Computed values

Formula	Space group	Functional	Remark	E_f [eV per atom]
KRb5Cu2Br4	C2/m	PET-MAD-S 1.6 (machine-learned potential)	-	-1.17
SnSi4Ge4C	Cm	PET-OMat-S (machine-learned potential)	-	0.21
scheelite-type ErAsO4	-	MACE-MPA-0 (machine-learned potential)	-	-2.55
hexagonal Nb2Mn3Au	P63/mmc	r2SCAN-L	doubtful: it includes the strain energy of another functional's geometry	0.01
Cu6PNbS8	P-4m2	DFT-HSE06	-	-0.51
In4PSb3	R3m	DFT (LDA)	doubtful: it includes the strain energy of another functional's geometry	-0.07
orthorhombic Sc2HfNiCu2Al3	Ima2	DFT-PBEsol	-	-0.53
orthorhombic Ti3Sn	Cmcm	PET-MAD-S 1.6 (machine-learned potential)	-	-0.33
Au2SiSe2S	Cmc21	vdW-DF2	-	-0.30
monoclinic Sr2Bi2O2Se3	C2/m	DFT-r2SCAN	-	-1.70
tetragonal GdRu2GeSi	I4mm	SevenNet-0 (machine-learned potential)	-	-0.81
Bi2PS	R-3m	RPA@r2SCAN	-	-0.05
BaAu2SiSe4	I222	MS0	-	-0.79
orthorhombic V2Pt3	Cmcm	DFT-r2SCAN	-	-0.54
tetragonal CaTaNO2	I4/mcm	DFT-PBEsol	-	-2.49
monoclinic Co4PtNi3	C2/m	DFT-PBEsol	-	0.02
orthorhombic K2PdSe2	Cmc21	OFR2	-	-0.95
cubic TaNi7	Fm-3m	RPA@PBEsol	doubtful: it includes the strain energy of another functional's geometry	-0.11
monoclinic In3SiCP2N	Pm	DFT-PBEsol	-	0.13
rhombohedral ZnPb4S5	R-3m	DFT-r2SCAN	-	-0.62
K2PbAs2	Ibam	PBEsol+D3	doubtful: it includes the strain energy of another functional's geometry	-0.23
monoclinic Si2H8NO2P	P21/c	mBEEF	doubtful: it includes the strain energy of another functional's geometry	-0.55
tetragonal Ti5Ru3	P4/mmm	DFT-r2SCAN	-	-0.65
tetragonal Fe8GaN4	I4/m	MACE-MPA-0 (machine-learned potential)	-	-0.03